First-principles data

GeSb₂Se₄, free-standing 2D crystal, parallel-stacked bilayer with Se directly above non-interfacial Se by DFT (LDA) (remark: doubtful) → workfunction 4.61 eV
Zr₂NiPtGe₂ (P4̄m2), (1,1) superlattice by PET-OMat-S (machine-learned potential) → mean atomic volume 18.5 Å^3/atom
Ti₄CoNiCu₂ (P2₁/m), (2,2) superlattice by DFT-PBE → mean atomic volume 14.0 Å^3/atom
InGaAl₂N₄ (Pm), (1,1) superlattice by DFT-PBE → hole eff. mass (directional harmonic avg.) 0.654 m_e
HfTiN₂ (P3̄m1) by DFT-PBE → E_form -1.43 eV/atom
VTiC₂ (R3̄m) by SevenNet-l3i5 (machine-learned potential) → mean atomic volume 9.6 Å^3/atom
MoSeTe, sheet, two layers, turned 180°, Te over Mo by DFT-HSE06 (remark: doubtful) → ionization potential 5.85 eV
CdCl2, sheet by PBE+D3(BJ) → E_vac − E_CBM 4.03 eV
Zr₂MoWN₄ (P6̄m2), (1,1) superlattice by PET-MAD-S 1.6 (machine-learned potential) → bulk modulus K 228 GPa
InGaSeTe, free-standing 2D crystal by PBE+D3(BJ) (remark: doubtful) → E_vac − E_CBM 4.46 eV
HfTiZr₂N₄ (Pmm2), (1,1) superlattice by DFT-PBEsol → mean atomic volume 11.1 Å^3/atom
LaScNb₂O₈ (I4̄) by DFT-PBEsol → hole eff. mass (directional harmonic avg.) 1.695 m_e